Simulation summary

MACE-MPA-0 (machine-learned potential) gives FeMnPtPd2Ni3 [Pm] a formation energy of -0.02 eV per atom.

DFT (PBEsol) predicts that zircon-type LuCrO4 has a formation energy of -2.63 eV per atom.